Calculated properties

Calculations on a stack of nitrided SiO2 on Si0.75Ge0.25(110) strained to Si (interface no. 2) with r2SCAN (remark: one small model of the interface; the same calculation in HSE06 missed its lab check) yield a valence-band offset between Si0.75Ge0.25 and amorphous SiO2, positive when the Si0.75Ge0.25 VBM is higher of 3.30 eV and a conduction band step going from Si0.75Ge0.25 up to amorphous SiO2 of 2.51 eV.
With HISS, we obtain for commensurately strained In0.5Al0.5As epilayer on In0.5Ga0.5As(001) (interface no. 2) (remark: the alloy is an ordered stand-in; the same calculation in HSE06 missed its lab check) a valence band offset (VBM of In0.5Ga0.5As less that of In0.5Al0.5As) of 0.24 eV.
Calculations on a stack of amorphous SiO2 on β-Ga2O3(010) (interface no. 2) with TASK (remark: one small model of the interface; the same calculation in HSE06 missed its lab check) yield a valence band offset (VBM of β-Ga2O3 less that of amorphous SiO2) of -0.22 eV and a conduction band offset (CBM of amorphous SiO2 less that of β-Ga2O3) of 4.50 eV.
Calculations on a stack of amorphous HfO2 on amorphous InGa3Zn2O8 (interface 1) with HSE06 (remark: one small model of the interface; this method missed its lab check) yield a VBM of a-InGa3Zn2O8 referenced to the VBM of a-HfO2 of -0.56 eV and a conduction band offset, E_C(a-HfO2) − E_C(a-InGa3Zn2O8) of 3.25 eV.
With HISS, we obtain for a HfO2/SiO2 bilayer on Si(001) (interface 1, the upper (001) face of Si against SiO2) (remark: one small model of the interface; the same calculation in HSE06 missed its lab check) a valence band offset, E_VBM(Si) − E_VBM(a-SiO2) of 4.44 eV and an electron barrier height from the Si CBM to the amorphous SiO2 CBM of 2.69 eV.
Calculations on a stack of SiO2 on the polar faces of 4H-SiC (model 3) (interface 2, the C face, (000-1), of 4H-SiC against SiO2) with HSE06 (remark: one small model of the interface; this method missed its lab check) yield a valence band offset (VBM of 4H-SiC less that of amorphous SiO2) of 2.64 eV and a conduction band offset (CBM of amorphous SiO2 less that of 4H-SiC) of 1.70 eV.
With r2SCAN+rVV10, we obtain for monolayer HfSe2 on a polar monolayer of CuInP2Se6 (√3×√3 on 1×1 cells, rotated by 30°, the polar layer strained to fit, the polar layer's dipole towards HfSe2, which lies on its side with the Cu) (remark: not checked against measurements) a valence band offset (HfSe2 VBM minus polar-layer VBM) of -0.137 eV, a valence-band maximum (VBM) energy of HfSe2 aligned to the vacuum beneath the polar layer of -6.221 eV, a ΔE_C (HfSe2 − polar layer) of -0.553 eV and a conduction band minimum of HfSe2 relative to the vacuum level below the polar layer of -5.277 eV.
Calculations on single-layer HfS2 stacked on polar single-layer CuInP2S6 (HfS2 on the polar layer's Cu-bearing face, √3×√3 on 1×1 cells twisted by 30°, polar layer strained to fit with its dipole pointing at the interface) with rev-vdW-DF2 (remark: not checked against measurements) yield a valence band offset (HfS2 VBM minus polar-layer VBM) of -0.382 eV, a valence-band maximum (VBM) energy of HfS2 aligned to the vacuum beneath the polar layer of -6.982 eV, a ΔE_C (HfS2 − polar layer) of -0.652 eV and a conduction band minimum of HfS2 relative to the vacuum level below the polar layer of -5.798 eV.
Calculations on a van der Waals heterostructure of monolayer MoSe2 on polar monolayer In2S3 (α-In2Se3 structure) (√3×√3 polar layer rotated 30° and strained to the 2×2 MoSe2 lattice, with its polarization and tetrahedrally coordinated side toward the overlayer) with rev-vdW-DF2 (remark: not checked against measurements) yield a valence band offset (MoSe2 VBM minus polar-layer VBM) of 0.065 eV, a valence-band maximum (VBM) energy of MoSe2 aligned to the vacuum beneath the polar layer of -7.006 eV, a ΔE_C (MoSe2 − polar layer) of 0.307 eV and a conduction band minimum of MoSe2 relative to the vacuum level below the polar layer of -5.479 eV.
Calculations on a stack of Al2O3 on In-terminated InP(001) (interface 2, the lower cation-terminated (001) face of InP against Al2O3) with TASK (remark: one small model of the interface; the same calculation in HSE06 missed its lab check) yield a valence-band offset between InP and amorphous Al2O3, positive when the InP VBM is higher of 0.84 eV and a conduction band step going from InP up to amorphous Al2O3 of 3.49 eV.
With TASK, we obtain for a stack of Al2O3 on Al0.25Ga0.75N(0001) (IF2, Al0.25Ga0.75N(000-1) N-face/Al2O3) (remark: one small model of the interface; the same calculation in HSE06 missed its lab check) a valence-band offset between Al0.25Ga0.75N and amorphous Al2O3, positive when the Al0.25Ga0.75N VBM is higher of 0.84 eV and a conduction band step going from Al0.25Ga0.75N up to amorphous Al2O3 of 1.61 eV.
Calculations on a stack of amorphous Al2O3 on SnO(001) (interface 1) with r2SCAN+rVV10 (remark: one small model of the interface; the same calculation in HSE06 missed its lab check) yield a valence-band offset between SnO and amorphous Al2O3, positive when the SnO VBM is higher of 2.33 eV and a conduction band step going from SnO up to amorphous Al2O3 of 1.97 eV.
Calculations on monolayer HfS2 on a polar monolayer of α-In2Se3-type Ga2S3 (1×1 on 1×1 cells, the polar layer strained to fit, the polar layer's dipole away from HfS2, which lies on its sixfold side) with r2SCAN+rVV10 (remark: not checked against measurements) yield a valence band offset (HfS2 VBM minus polar-layer VBM) of 0.454 eV, a valence-band maximum (VBM) energy of HfS2 aligned to the vacuum beneath the polar layer of -5.190 eV, a ΔE_C (HfS2 − polar layer) of -0.178 eV and a conduction band minimum of HfS2 relative to the vacuum level below the polar layer of -3.630 eV.
With HISS, we obtain for a stack of amorphous SiO2 on amorphous InGaZnO4 (model 2) (interface 2) (remark: one small model of the interface; the same calculation in HSE06 missed its lab check) a VBM of a-InGaZnO4 referenced to the VBM of a-SiO2 of 0.87 eV and a conduction band offset, E_C(a-SiO2) − E_C(a-InGaZnO4) of 4.12 eV.
Calculations on a stack of orthorhombic Hf0.5Zr0.5O2(100) on amorphous SiO2 (interface 1) with TASK (remark: one small model of the interface; the same calculation in HSE06 missed its lab check) yield a valence band offset (VBM of orthorhombic Hf0.5Zr0.5O2 less that of amorphous SiO2) of 0.56 eV and a conduction band offset (CBM of amorphous SiO2 less that of orthorhombic Hf0.5Zr0.5O2) of 2.74 eV.
Calculations on a van der Waals heterostructure of monolayer GaSe on polar monolayer Ga2Se3 (α-In2Se3 structure) (1×1 on 1×1 unit cells, mismatch taken up by the polar layer, its dipole directed away from GaSe, which is on the side with sixfold coordination) with rev-vdW-DF2 (remark: not checked against measurements) yield a valence band offset (GaSe VBM minus polar-layer VBM) of 0.211 eV, a valence-band maximum (VBM) energy of GaSe aligned to the vacuum beneath the polar layer of -4.818 eV, a ΔE_C (GaSe − polar layer) of 1.231 eV and a conduction band minimum of GaSe relative to the vacuum level below the polar layer of -2.781 eV.